DFT results

| Crystal | Symmetry | Method | Lowest optical-branch frequency at the BZ center (negative for an imaginary mode) [cm^-1] |
|---|---|---|---|
| hexagonal close-packed Lu | - | r²SCAN | 72.47 |
| InO7ScSi2 | No. 5 | GGA-PBE | 118.2 |
| LiAgIn2Te4 | I-4 | PBE+D3 | 32.30 |
| C8Si5Ti3 | No. 81 | PET-OMAD-S (machine-learned potential) | 168.0 |
| NbO8TiZr2 | No. 21 | MACE-MPA-0 (machine-learned potential) | -65.15 |
| GaLaO6Y2 | No. 156 | MACE-MPA-0 (machine-learned potential) | -84.89 |
| HfTiW2Si4 | Pm | PET-OMat-S (machine-learned potential) | 93.57 |
| CrMoN2 | No. 25 | MACE-MPA-0 (machine-learned potential) | 169.7 |
| ClCsIRb | No. 160 | PET-OMAD-S (machine-learned potential) | 49.50 |
| ScAlN2 | P4/mmm | GGA-PBEsol | 183.3 |
| BiNbO6Pb2 | No. 38 | MACE-MPA-0 (machine-learned potential) | 46.76 |
| orthorhombic InS | Pnnm | GGA-PBEsol | 39.17 |